PBEsol run on Li2Na2SeTe (R3m, rhombohedral) finished: lattice parameter along the a axis = 4.722 Å, unit-cell parameter c = 23.04 Å
PBE run on β-CSi, Si-site B, 1 in 16 finished: lattice parameter along the a axis = 4.357 Å, average distance from the dopant site to its 4 nearest neighbors = 1.753 Å, change in cell volume per atom = -2.126 %